First-principles data

## Zr3FeCu (C2/m), (110) surface, 9.1 Å film
LDA results
average DOS within approximately ±0.2 eV of the Fermi level: 1.102 states/eV per atom

## TiRu5Si4 (P4/mmm, no. 123), (101)-oriented surface, slab thickness = 11.5 Å
HISS results
average DOS within approximately ±0.2 eV of the Fermi level: 0.256 states/eV per atom

## anticotunnite Mg2Si, (001)-oriented surface, slab thickness = 8.0 Å
PBEsol results
average DOS within approximately ±0.2 eV of the Fermi level: 0.205 states/eV per atom

## RuPdGa2 (Fm-3m, no. 225)
r²SCAN+SOC results
average DOS within approximately ±0.2 eV of the Fermi level: 0.396 states/eV per atom
avg. Fermi velocity v_F: 5.099 10⁵ m/s

## YCoGe2 (Cmcm, no. 63), (001)-oriented surface, slab thickness = 4.1 Å
PBEsol results
average DOS within approximately ±0.2 eV of the Fermi level: 0.790 states/eV per atom

## CrIrCo2 (Cmcm, no. 63), (110)-oriented surface, slab thickness = 8.8 Å
PBEsol results
remark: doubtful
average DOS within approximately ±0.2 eV of the Fermi level: 1.214 states/eV per atom
near-E_F spin polarization: -5.56 %
maximum local spin moment: 1.258 μB

## La2YNi (P4mm, no. 99), (110)-oriented surface, slab thickness = 4.9 Å
HSE06 results
remark: doubtful
average DOS within approximately ±0.2 eV of the Fermi level: 0.832 states/eV per atom

## MnCo4 (I4/m, no. 87)
optPBE-vdW results
average DOS within approximately ±0.2 eV of the Fermi level: 1.468 states/eV per atom
near-E_F spin polarization: -26.52 %
maximum local spin moment: 2.828 μB

## Nb3Ni2 (I4/mmm, no. 139), (110)-oriented surface, slab thickness = 9.0 Å
AM05 results
average DOS within approximately ±0.2 eV of the Fermi level: 1.159 states/eV per atom

## NiAgCu4Al2 (R3m, no. 160), (11-20)-oriented surface, slab thickness = 6.2 Å
r²SCAN results
average DOS within approximately ±0.2 eV of the Fermi level: 0.394 states/eV per atom

## Ni5Si, thin film exposing the (010) face, thickness ~11 Å, Co replacing the outermost Ni atoms
HSE12s results
average DOS within approximately ±0.2 eV of the Fermi level: 0.242 states/eV per atom
near-E_F spin polarization: 15.87 %
maximum local spin moment: 2.248 μB

## FeCoHfSi2 (I-4m2, no. 119), (100)-oriented surface, slab thickness = 7.5 Å
r²SCAN results
average DOS within approximately ±0.2 eV of the Fermi level: 0.678 states/eV per atom

## RhPdZnGa, thin film exposing the (110) face, thickness ~8 Å, Cd replacing the outermost Ga atoms
rev-vdW-DF2 results
remark: doubtful
average DOS within approximately ±0.2 eV of the Fermi level: 0.454 states/eV per atom

## NbAu2 (P6/mmm, no. 191), (10-10)-oriented surface, slab thickness = 16.0 Å
LDA results
average DOS within approximately ±0.2 eV of the Fermi level: 0.736 states/eV per atom

## VCo3Ga2 (P4/mmm, no. 123)
TM results
average DOS within approximately ±0.2 eV of the Fermi level: 0.689 states/eV per atom

## TiWN (I4_1md, no. 109), (110)-oriented surface, slab thickness = 8.9 Å
v2-sregTM results
average DOS within approximately ±0.2 eV of the Fermi level: 0.751 states/eV per atom

## TiHg, thin film exposing the (101) face, thickness ~14 Å, Pd replacing the outermost Hg atoms
r²SCAN results
average DOS within approximately ±0.2 eV of the Fermi level: 0.653 states/eV per atom
near-E_F spin polarization: 20.39 %
maximum local spin moment: 1.275 μB

## Mo2CrRuN4 (P3m1, no. 156)
MS-B86bl results
average DOS within approximately ±0.2 eV of the Fermi level: 0.618 states/eV per atom

## NiCo2Se4 (C2/m), (010) surface, 3.5 Å film
r²SCAN results
average DOS within approximately ±0.2 eV of the Fermi level: 0.768 states/eV per atom

## TaW2Mo8 (C2/m, no. 12), (110)-oriented surface, slab thickness = 4.1 Å
r²SCAN+SOC results
average DOS within approximately ±0.2 eV of the Fermi level: 0.842 states/eV per atom

## AgCu4Al2, (100) film, about 8 Å thick (on the ordered crystal's own axes)
HISS results
average DOS within approximately ±0.2 eV of the Fermi level: 0.318 states/eV per atom

## Co4Ni, (110) film, about 8 Å thick ({210} on the underlying cubic axes), with Cu for the outermost Co
PBEsol results
average DOS within approximately ±0.2 eV of the Fermi level: 1.141 states/eV per atom
near-E_F spin polarization: -68.06 %
maximum local spin moment: 1.729 μB

## Mg5In (Amm2, no. 38), (100)-oriented surface, slab thickness = 4.8 Å
TM results
remark: doubtful
average DOS within approximately ±0.2 eV of the Fermi level: 0.663 states/eV per atom

## TaNb2Si6 (C222, no. 21), (001)-oriented surface, slab thickness = 13.1 Å
WC results
average DOS within approximately ±0.2 eV of the Fermi level: 0.614 states/eV per atom

## TiAgIn, (11-20) film, about 9 Å thick, with Hg for the outermost Ag
HSE12s results
average DOS within approximately ±0.2 eV of the Fermi level: 0.702 states/eV per atom

## RuFeRhGa (F-43m, no. 216), (110)-oriented surface, slab thickness = 4.2 Å
r²SCAN results
average DOS within approximately ±0.2 eV of the Fermi level: 0.662 states/eV per atom
near-E_F spin polarization: -32.28 %
maximum local spin moment: 3.335 μB

## Ba2PtNi (R3m), (11-20) surface, 8.6 Å film
r²SCAN results
average DOS within approximately ±0.2 eV of the Fermi level: 0.681 states/eV per atom
near-E_F spin polarization: -11.22 %
maximum local spin moment: 0.381 μB

## Rh8Sn (I4/mmm), (001) surface, 3.8 Å film
r²SCAN results
average DOS within approximately ±0.2 eV of the Fermi level: 1.831 states/eV per atom

## LaY2Sc2, thin film exposing the (101) face, thickness: approx. 12 Å, indexing: ordered cell
HSE06 results
average DOS within approximately ±0.2 eV of the Fermi level: 0.925 states/eV per atom

## CaPtH4, thin film exposing the (001) face, ~10 Å thick, indexed on the ordered crystal's axes, outermost H replaced by Cl
LDA results
average DOS within approximately ±0.2 eV of the Fermi level: 0.236 states/eV per atom

## LaAu2Ag2 (I4/mmm, no. 139)
PBEsol results
average DOS within approximately ±0.2 eV of the Fermi level: 0.411 states/eV per atom

## Ga2SbS4 (I4/m, no. 87), (100)-oriented surface, slab thickness = 14.4 Å
AM05 results
average DOS within approximately ±0.2 eV of the Fermi level: 0.654 states/eV per atom